Calculated properties

Bi1 Cu1 F8 (P-1, #2)
functional: HSE06+D3
calculated energy gap: 3.5 eV

Ce3CmO8 (Pm-3m, #221), (111)-oriented surface, on: anion
functional: r²SCAN
H adsorption energy at an anion site: -2.01 eV

C7 Y4 (P2_1/c, #14), (10-2)-oriented surface
functional: r²SCAN+rVV10
work function Φ: 3.4 eV

Bi5 Cu1 Mo4 O20 (C2/c, #15)
functional: HSE06
calculated minimum direct band gap: 3.19 eV

Al2 C2 Sr1 (P6_3/mmc, #194)
functional: r²SCAN
shear modulus: 99 GPa
elastic modulus: 234 GPa

Ag7C32AsN24 (Cm), no spin
functional: r²SCAN+D4
calculated energy gap: 1.9 eV

claudetite II (As2O3) (P2_1/c, #14)
functional: r²SCAN
static dielectric constant: 7
observed: As2O3 (senarmontite type, Fd-3m): static permittivity 3.3

Cu3 O6 Sc1 (C2/m, #12), (001)-oriented surface
functional: r²SCAN+U+rVV10
surface energy: 0.3 J/m^2